According to r²SCAN0, Al2 Ga1 N4 Sc1 (P3m1) (+1% uniaxial strain along [0001], other dimensions held) has a calculated band gap of 5.0 eV.

According to DFT-HSE06, Pb4 S2 Se1 Te1 (P4mm) (+4.5% uniaxial strain along [100]) has a calculated band gap of 0.3 eV.

Experiment gives unstrained LuPO4 (I41/amd) a band gap of 8.27 eV (approximate). According to DFT-r2SCAN, xenotime-type LuPO₄ (-3% uniaxial strain along [001]) has a calculated band gap of 7.0 eV.

At the DFT (LDA) level, Au1 Cu1 Hf1 In1 (F-43m) (on the lattice of HfPdCuIn) shows a calculated band gap of 0.0 eV.

According to DFT-r2SCAN, N3 Nb1 Ta1 V1 (P3) has a calculated band gap of 0.0 eV.

At the DFT-HSE06 level, Cs1 Na2 O4 Sb1 (I-42m) shows a calculated band gap of 4.3 eV.

According to DFT-HSE06, Ge2 W1 (I4/mmm) (+1.5% uniaxial strain along [100], other dimensions held) has a calculated band gap of 0.0 eV.

According to GLLB-SC, Cd2 Te3 Zn1 (P3m1) has a calculated band gap of 1.3 eV.